Simulation summary

r2SCAN with HSE06 band edges run on monoclinic Sr2CaWO6, lanthanum atom occupying a strontium lattice site (remark: further charges may be stable) finished: transition level ε(1+/0) measured from the VBM = 3.87 eV, transition level ε(1+/0) measured down from the CBM = 0.76 eV
HSE run on Hf3O3N2 (Cmcm), interstitial N (remark: further charges may be stable) finished: transition level ε(3+/1+) measured from the VBM = 1.19 eV, transition level ε(3+/1+) measured down from the CBM = 3.39 eV, transition level ε(1+/0) measured from the VBM = 1.54 eV, transition level ε(1+/0) measured down from the CBM = 3.04 eV, transition level ε(0/1-) measured from the VBM = 1.99 eV, transition level ε(0/1-) measured down from the CBM = 2.59 eV
HSE run on LiTbSe2 (R-3m), interstitial hydrogen (remark: 4f levels left out) finished: transition level ε(1+/1-) measured from the VBM = 1.41 eV, transition level ε(1+/1-) measured down from the CBM = 0.89 eV
HSE run on coesite (silicon dioxide), phosphorus atom occupying a silicon lattice site, on the 8f position with (x, y, z) = (0.22, 0.41, 0.46) finished: transition level ε(1+/1-) measured from the VBM = 6.01 eV, transition level ε(1+/1-) measured down from the CBM = 1.69 eV
HSE run on SiC (silicon carbide) (P3m1), arsenic atom occupying a silicon lattice site, 1b site (1/3, 2/3, 0.6) finished: transition level ε(1+/0) measured from the VBM = 2.58 eV, transition level ε(1+/0) measured down from the CBM = 0.05 eV; vs measured: SiC (4H, P63mc): defect level below the conduction band 127 meV, or 0.127 eV (for As, donor, cubic site)
r2SCAN+rVV10 with HSE06 band edges run on Ba2GeSb4S10 (P4_2/mbc), nitrogen atom occupying a sulfur lattice site, Wyckoff 16i, at 0.02 0.15 0.35 in direct coordinates (remark: further charges may be stable) finished: transition level ε(1+/1-) measured from the VBM = 0.36 eV, transition level ε(1+/1-) measured down from the CBM = 1.50 eV
r2SCAN+rVV10 with HSE06 band edges run on spinel CdSc2Se4, zirconium atom occupying a scandium lattice site finished: transition level ε(1+/0) measured from the VBM = 1.34 eV, transition level ε(1+/0) measured down from the CBM = 0.01 eV
HSE run on HfZrO4 (Pc), Mg on Hf's site next to Y on Zr's site, an ordered alloy (remark: the host may rearrange around Mg_Hf–Y_Zr(+1); the host may rearrange around Mg_Hf–Y_Zr(0)) finished: transition level ε(1+/0) measured from the VBM = 0.63 eV, transition level ε(1+/0) measured down from the CBM = 4.96 eV
HSE run on β-Ca3Al2N4, silicon atom occupying an aluminum lattice site finished: transition level ε(1+/0) measured from the VBM = 3.69 eV, transition level ε(1+/0) measured down from the CBM = 0.06 eV
r2SCAN with HSE06 band edges run on andalusite (Al2SiO5), interstitial oxygen finished: transition level ε(2+/1+) measured from the VBM = 0.21 eV, transition level ε(2+/1+) measured down from the CBM = 6.62 eV, transition level ε(1+/0) measured from the VBM = 1.30 eV, transition level ε(1+/0) measured down from the CBM = 5.53 eV, transition level ε(0/1-) measured from the VBM = 2.28 eV, transition level ε(0/1-) measured down from the CBM = 4.54 eV
HSE run on monoclinic calcium gallate, interstitial oxygen finished: transition level ε(1+/0) measured from the VBM = 1.43 eV, transition level ε(1+/0) measured down from the CBM = 3.46 eV, transition level ε(0/2-) measured from the VBM = 2.89 eV, transition level ε(0/2-) measured down from the CBM = 1.99 eV
DD-RSH-CAM run on cubic AgIn5S8, sulfur vacancy, 16e site (0.87, 0.87, 0.87) (remark: further charges may be stable) finished: transition level ε(2+/1+) measured from the VBM = 1.24 eV, transition level ε(2+/1+) measured down from the CBM = 0.05 eV, transition level ε(1+/0) measured from the VBM = 1.27 eV, transition level ε(1+/0) measured down from the CBM = 0.01 eV